formula, space group, system, theory, remark, result, lab value
ferroelectric LiNbO3, R3c, "(11-20) surface, 10.3 Å film", HSE06@PBE, -, CBM depth below vacuum 3.07 eV, LiNbO3 (R3c): electron affinity 1.5 eV
ordered TiSe0.5S0.5, #25, "phosphorus at the sulfur position (PS), 1-in-8 substitution, +1.2% biaxial epitaxial strain on (010), i.e. {11-20} referred to the hexagonal parent cell", GGA-PBE, -, density of states within about 0.4 eV of the Fermi energy 0.374 states/eV per atom, -
ordered Si0.625Ge0.375, #215, -, SCAN, -, maximum zone-centre phonon frequency ω_max of the modelled cell 475.3 cm⁻¹; ΔH_mix from the Fd-3m end members Ge and Si 24.44 meV atom⁻¹, -
In2Ga2N3As, Pm, "neutral N vacancy (site 3 of 3), 32-atom cell", RPBE, doubtful, net spin magnetization integrated over the cell 0.154 μB; highest spin magnetic moment among all atomic sites 0.021 μB, -
InGaAlAs3, -, "(11-20)-cut slab, thickness: approx. 8 Å, indexing: ordered cell", DFT-LDA, -, theoretical band gap 1.00 eV, -
(100)-oriented FeTeSe surface, #31, 3.7 Å thick layer, GGA-PBE, doubtful, work function 4.68 eV, -
Fe3Co2, #166, -, BLYP, -, density of states within about 0.2 eV of the Fermi energy 0.767 states/eV per atom; spin polarisation in the vicinity of the Fermi level -60.12 %; highest spin magnetic moment among all atomic sites 2.630 μB, -
(11-20)-oriented TiAlN2 surface, #156, 4.7 Å thick layer, DFT-LDA, doubtful: it includes the strain energy of another functional's geometry, E_surf 1.98 J/m^2, -
W2MoN3, #38, -, GGA-PBEsol, -, density of states within about 0.4 eV of the Fermi energy 0.523 states/eV per atom, -
gamma-InSe, R3m, "Cd substituting for In (site 1 of 2), 1 in 14", r2SCAN+D3(BJ), -, "lattice parameter a 4.047 angstrom; lattice parameter c 24.81 angstrom; ⟨d_NN⟩ (dopant site, 4-fold coordination) 2.683 angstrom; change in cell volume per atom -0.778 %", -
ReFe3, #194, -, PET-OMat-S (machine-learned potential), -, volume per atom 11.5 Å^3/atom, -
LaGdPt2Bi2, #115, -, r²SCAN, -, volume per atom 26.7 Å^3/atom, -
CdZnTe2, R3m, "(11-20) surface, 6.6 Å film", PBEsol+D3(BJ), -, CBM depth below vacuum 3.59 eV, -
(0001)-oriented Hf3Sb surface, #194, 7.7 Å thick layer, GGA-PBE, -, avg. NN distance r_NN 3.054 angstrom; slab thickness d between the centres of the outermost atoms 5.562 angstrom; shortest interatomic distance 3.034 angstrom, -
sinoite (Si2N2O), -, "(110) surface plane, 18.9 Å thick layer", RPBE, -, CBM depth below vacuum 2.89 eV, -
(010)-oriented PtAuSn8 surface, #21, 11.8 Å thick layer, GGA-PBE, -, avg. NN distance r_NN 2.811 angstrom; slab thickness d between the centres of the outermost atoms 8.702 angstrom; shortest interatomic distance 2.760 angstrom, -
ordered Zn0.5Cd0.5GeP2, #82, -, GGA-PBEsol, -, volume per atom 21.0 Å^3/atom, -
ordered Cd0.5Zn0.5S, #156, -, GGA-PBE, -, volume per atom 23.1 Å^3/atom, -
(100)-oriented CsAuO surface, #63, 5.8 Å thick layer, GGA-PBEsol, -, E_surf 0.20 J/m^2, -
(110)-oriented half-Heusler ScNiSb surface, -, 6.4 Å thick layer, r²SCAN, -, E_surf 1.52 J/m^2, -
CuSnO2, P4mm, "sheet, 1 layer", r2SCAN+D3(BJ), -, density of states within about 0.2 eV of the Fermi energy 0.217 states/eV per atom, -
Au2Cu2InSn, I4mm, -, PET-MAD-S 1.6 (machine-learned potential), -, "elastic constant C44 22.75 GPa; VRH Poisson's ratio 0.391; speed of sound (longitudinal, polycrystalline) 3.296 km/s; polycrystalline shear wave velocity 1.396 km/s; Debye temperature Θ_D from the average sound velocity 179.4 K", -
Ta3V2C5, Immm, "(001) surface, 23.0 Å film", GGA-PBEsol, -, work function 4.20 eV, -
(010)-oriented orthorhombic PdSn surface, -, 6.0 Å thick layer, GGA-PBE, -, work function 4.24 eV, -
(11-20)-oriented ordered Sc0.5Ga0.5N surface, #156, 8.5 Å thick layer, PET-OMat-S (machine-learned potential), -, E_surf 1.31 J/m^2, -
ZrMo2O8, #164, "nanosheet, 1 layer thick", r2SCAN+D3(BJ), -, avg. NN distance r_NN 1.782 angstrom; height difference Δz between the highest and lowest atoms 6.946 angstrom; lattice parameter a 5.893 angstrom, -
(10-10)-oriented TaC surface, #186, 14.7 Å thick layer, PET-OMat-S (machine-learned potential), -, E_surf 1.81 J/m^2, TaC (phase not stated): mean surface energy 1.29 J/m² (1373 K)
ordered Ga1.5Al0.5O3, #8, "neutral oxygen vacancy defect (VO) (site 4 of 6), supercell size: 30 atoms, reference: pure elements", optB88-vdW, doubtful: it includes the strain energy of another functional's geometry, formation enthalpy 6.25 eV, -
Na2Ti2Sb2O, #139, "neutral sodium vacancy defect (VNa), supercell size: 35 atoms", rSCAN, -, density of states within about 0.4 eV of the Fermi energy 0.459 states/eV per atom, -
(100)-oriented ordered MgSn0.5Si0.5N2 surface, #82, 11.8 Å thick layer, GGA-PBEsol, -, ionisation energy 5.27 eV, -
(100)-oriented ScTaAl2 surface, #31, 3.8 Å thick layer, GGA-PBE, -, E_surf 1.66 J/m^2, -
(100)-oriented Si5C surface, #119, "film thickness: 3.6 Å, termination: H", GGA-PBEsol, -, theoretical band gap 0.82 eV, -